[r2SCAN+rVV10] film of tetragonal NbAs (001) on orthorhombic AuSn4 (001) (remark: the work of separation and contact potential missed their lab checks): work of separation = 1.05 J/m², contact potential = 0.08 eV
[r2SCAN + spin-orbit coupling] monoclinic MnNi4Ga [C2/m]: orbital moments (spins along [3 0 −1], Mn) = 0.017 μB, orbital moments (spins along [0.55 0 1], Mn) = 0.018 μB
[r2SCAN+rVV10] rhombohedral La2N [R-3m]: electrons per atom (filled shells, La 5d) = 1.8, band centre from the Fermi level (filled shells, La 5d) = -1.85 eV, electrons per atom (filled shells, La 4f) = 0.2, band centre from the Fermi level (filled shells, La 4f) = -2.05 eV, electrons per atom (filled shells, N 2p) = 3.8, band centre from the Fermi level (filled shells, N 2p) = -3.32 eV
[r2SCAN+U shifted to the HSE06 gap] monoclinic HgMn(SeO4)2 [C2/m]: onset of direct absorption at 10 per μm = 4.37 eV
[r2SCAN+U] CsVOF3 [Pbam], at 300 K: lattice thermal conductivity within one 100 nm grain (c) = 2.3 W/(m K)
[r2SCAN + spin-orbit coupling] Ti3Co [Cmcm]: magnetic anisotropy constant = 0.072 MJ/m³, magnetic anisotropy energy = 0.028 meV per magnetic atom
[G0W0@PBE] 2-MnP4, at the r²SCAN equilibrium geometry: computed band gap = 0.67 eV; vs experimental value: MnP4 (monoclinic 8-layer (8L), C2/c): band gap = 0.28 eV (single crystal, thermal gap, twice the resistivity activation energy, resistivity vs temperature)
[r²SCAN] rhombohedral Sc4AgAu2Ga [R-3m], recoil-free γ-ray resonance absorption by gold-197: quadrupole splitting (Au) = 0.05 mm/s, field gradient Vzz (Au) = 0.49 ×10²¹ V/m², field gradient's asymmetry (Au) = 0.00
[r2SCAN + spin-orbit coupling] cubic Ta2WFe [Fm-3m]: magnetic anisotropy constant = -3.30 MJ/m³, magnetic anisotropy energy = -1.3 meV per magnetic atom
[r2SCAN+rVV10] MgMn3Se4 [Pmn21]: rms displacement at 298 K (Mg, a) = 0.134 Å, rms displacement at 298 K (Mg, b) = 0.135 Å, rms displacement at 298 K (Mg, c) = 0.138 Å, rms displacement at 298 K (Mn, a) = 0.133 Å, rms displacement at 298 K (Mn, b) = 0.134 Å, rms displacement at 298 K (Mn, c) = 0.136 Å
[r²SCAN] cubic Sr6Al7O16 [I-43d], temp. 600 K (remark: metallic, and in good metals electrons carry most of the heat; the lattice part leaves out scattering by electrons, so may be too high): lattice thermal conductivity in 100 nm grains = 1.9 W/(m K), isochoric heat capacity = 2.32 MJ/(m³ K), heat capacity weighted anharmonic linewidth percent of frequency = 4.1, cubic forces at classical thermal displacements percent of harmonic = 23
[r²SCAN] tetragonal Y3RuPt2 [P4/mmm]: field gradient Vzz (Pt) = -5.68 ×10²¹ V/m², field gradient's asymmetry (Pt) = 0.00
[r2SCAN+rVV10 with HSE06 band edges] NbOF3 [Cmcm], Mo on Nb's site, in the growth that favours it most (remark: further charges may be stable): formation energy with Fermi level at valence band top (charge +1) = -3.20 eV
[HSE06 + spin-orbit coupling] hexagonal Zr2N2Se [P63/mmc], hole carriers: Seebeck coefficient at 300 K (doping 1e+18 per cm³) = 456 μV/K, Seebeck coefficient at 300 K (doping 1e+19 per cm³) = 265 μV/K, Seebeck coefficient at 300 K (doping 1e+20 per cm³) = 107 μV/K, Seebeck coefficient at 300 K (doping 1e+21 per cm³) = 39 μV/K
[r2SCAN + spin-orbit coupling] monoclinic FeCo [C2/m]: magnetic anisotropy constant = 0.070 MJ/m³, magnetic anisotropy energy = 0.0050 meV per magnetic atom, magnetic anisotropy field = 0.073 T, bound on the energy product = 136 kJ/m³; vs experimental value: Fe0.5Co0.5 (alloy): magnetic anisotropy constant = -0.0068 MJ/m³ (293 K, K1; composition in %)
[r²SCAN] monoclinic PtAgAu [C2/m]: field gradient Vzz (Pt) = -1.91 ×10²¹ V/m², field gradient's asymmetry (Pt) = 0.35, field gradient Vzz (Au) = -6.60 ×10²¹ V/m², field gradient's asymmetry (Au) = 0.38
[r2SCAN+U+rVV10] ZnMn3O10 [P1]: net moment = 0.57 μB/atom
[vdW-DF-cx] zinc-blende InSb: energy of formation = -0.05 eV/atom; vs experimental value: formation enthalpy = -30.5 kJ/mol, or -0.158 eV/atom (cubic, 298 K)
[r²SCAN] tetragonal MgAu4Al3 [I4/mmm], recoil-free γ-ray resonance absorption by gold-197: quadrupole splitting (Au) = -0.27 mm/s, field gradient Vzz (Au) = -2.24 ×10²¹ V/m², field gradient's asymmetry (Au) = 0.91
[r2SCAN + spin-orbit coupling] tetragonal TaV4Sb4 [I4/m]: orbital moments (spins along [0.16 1 0], V) = -0.041 μB, orbital moments (spins along c, V) = -0.036 μB
[r2SCAN+U shifted to the HSE06 gap] tetragonal Ba2TiO3F [P4/nmm]: computed onset above band gap = 0.46 eV, onset of direct absorption at 10 per μm = 5.37 eV, direct absorption at 589 nm = 0.67 per μm, efficiency of an ideal solar cell 0.5 μm thick by direct absorption = 15.9 %
[r2SCAN+U] monoclinic IrV3O9 [C2/c]: field gradient Vzz (Ir) = -5.04 ×10²¹ V/m², field gradient's asymmetry (Ir) = 0.43, quadrupole coupling size (Ir) = 99.5 MHz, highest NQR line (Ir) = 51.3 MHz
[r2SCAN with HSE06 band edges] post-perovskite MgGeO3 [Cmcm], Ge antisite on the Mg site (Ge_{Mg}), growth conditions giving the lowest defect formation energy (remark: further charges may be stable): formation energy with Fermi level in mid gap = 0.39 eV
[r²SCAN] rhombohedral Ba2CuAu6Ge [R-3m], recoil-free γ-ray resonance absorption by gold-197: quadrupole splitting (Au) = -2.90 mm/s, field gradient Vzz (Au) = -27.2 ×10²¹ V/m², field gradient's asymmetry (Au) = 0.22